Computed values

| crystal | symmetry | theory | result |
|---|---|---|---|
| Au$_{5}$Cu$_{4}$Pt$_{4}$ | I4/m, no. 87 | r2SCAN | average Bader volume per Pt atom 16.9 Å^3; average Bader volume per Cu atom 10.8 Å^3; average Bader volume per Au atom 17.0 Å^3 |
| Cl$_{6}$GePmTl | P-31c, no. 163 | r2SCAN+rVV10 | E$_{f}$ -1.75 eV per atom |